Calculated properties

crystal & symmetry & method & result \\
\hline
YAg(SeO$_4$)$_2$ & R$\bar{3}$, #148 & r2SCAN & valence-band hole effective mass within the ab plane 3.8 m0; m$_h$* along c 47 m0 \\
CsTlMn$_2$Cl$_6$ & C2/c, #15 & r2SCAN+U+rVV10 & valence-band hole effective mass at an angle of 16° to a 3.4 m0; b-axis hole effective mass 9.2 m0; m$_h$ at 16° to the (001) plane normal 11 m0 \\
KVO$_2$F$_2$ & P2$_1$/m, #11 & r2SCAN & b-axis hole effective mass 0.67 m0; [101] hole mass 18 m0 \\
Sn3Se2Cl2 & C2/m & r2SCAN+rVV10 & m$_h$ at 34° to the (001) plane normal 0.11 m0; b-axis hole effective mass 1.0 m0; hole effective mass at 14° from [10$\bar{1}$] 1.7 m0 \\
Na$_2$TmSbS$_4$ & P2/m, #10 & r2SCAN & valence-band hole effective mass at an angle of 3° to a 0.29 m0; b-axis hole effective mass 1.4 m0; m$_h$ at 3° to the (001) plane normal 2.0 m0 \\
Li3Tl2Br5 & C2/m & r2SCAN+rVV10 & m$_h$ at 12° to the (100) plane normal 0.53 m0; b-axis hole effective mass 0.77 m0; m* of holes at 12° from the c-axis 1.2 m0 \\
CaZn$_2$N$_2$ & P$\bar{3}$m1, #164 & r2SCAN & valence-band hole effective mass within the ab plane 0.58 m0; m$_h$* along c 1.6 m0 \\
BaAg(SeO$_4$)$_2$ & P$\bar{1}$, #2 & r2SCAN & valence-band hole effective mass at an angle of 2° to a 2.4 m0; hole mass 7° off the (010) normal 13 m0 \\
AgGaI$_2$Br$_2$ & P1, #1 & r2SCAN+rVV10 & m* of holes at 20° from the c-axis 1.4 m0; hole effective mass at 12° from [1$\bar{1}$0] 2.3 m0; hole effective mass at 19° from [110] 2.9 m0 \\
Al$_2$CS & P$\bar{4}$m2, #115 & r2SCAN & valence-band hole effective mass within the ab plane 1.1 m0; m$_h$* along c 0.43 m0 \\
C$_{16}$H$_{14}$N$_2$O & P2$_1$/m, #11 & r2SCAN+rVV10 & b-axis hole effective mass 1.3 m0 \\
RbBiMgTe$_3$ & P2$_1$/m, #11 & r2SCAN+rVV10 & b-axis hole effective mass 0.32 m0; valence-band hole effective mass at an angle of 5° to a 1.4 m0; m$_h$ at 5° to the (001) plane normal 14 m0 \\
YAgP$_2$Se$_6$ & P$\bar{3}$1c, #163 & r2SCAN+rVV10 & valence-band hole effective mass within the ab plane 1.8 m0; m$_h$* along c 1.6 m0 \\
C$_6$H$_{12}$N$_2$O$_3$ & P$\bar{1}$, #2 & r2SCAN+rVV10 & hole effective mass at 21° from [111] 2.2 m0; hole effective mass at 9° from [10$\bar{1}$] 7.0 m0; effective mass of holes at 12° to the b-axis 22 m0 \\
C15H16N2S & P-1 & r2SCAN+rVV10 & hole effective mass at 12° from [1$\bar{1}$0] 3.6 m0; hole effective mass at 14° from [10$\bar{1}$] 12 m0; hole effective mass at 10° from [111] 36 m0 \\
LiSrPuO5 & C2/c & r2SCAN & valence-band hole effective mass at an angle of 15° to a 1.9 m0; b-axis hole effective mass 2.8 m0; m$_h$ at 15° to the (001) plane normal 11 m0 \\
CsAg$_2$NbBr$_8$ & P$\bar{1}$, #2 & r2SCAN+rVV10 & effective mass of holes at 16° to the b-axis 0.41 m0; hole effective mass at 13° from [111] 2.1 m0; hole effective mass at 16° from [10$\bar{1}$] 18 m0 \\
Ba2Ca2SbAsO & I4mm & r2SCAN+rVV10 & valence-band hole effective mass within the ab plane 0.21 m0; m$_h$* along c 2.1 m0 \\
CaAg$_2$F$_8$ & I422, #97 & r2SCAN & valence-band hole effective mass within the ab plane 2.7 m0; m$_h$* along c 8.2 m0 \\
GeIr$_2$Se$_5$ & P2/m, #10 & r2SCAN+rVV10 & valence-band hole effective mass at an angle of 2° to a 0.71 m0; m$_h$ at 2° to the (001) plane normal 3.3 m0; b-axis hole effective mass 5.8 m0 \\
NaGaSiS4 & Cmcm & r2SCAN & m$_h$* along c 0.48 m0; a-axis hole mass m$_h$,a 20 m0 \\
CaAlPO & Pmc2$_1$, #26 & r2SCAN & m$_h$* along c 0.55 m0; a-axis hole mass m$_h$,a 2.4 m0; b-axis hole effective mass 3.0 m0 \\
Li$_4$BiScO$_6$ & C2, #5 & r2SCAN & hole effective mass at 8° from [101] 1.2 m0; hole effective mass at 7° from [10$\bar{1}$] 4.5 m0; b-axis hole effective mass 8.8 m0 \\
Hg$_2$PBrCl & C2/m, #12 & r2SCAN+rVV10 & valence-band hole effective mass at an angle of 14° to a 0.60 m0; b-axis hole effective mass 1.1 m0; m$_h$ at 14° to the (001) plane normal 1.6 m0 \\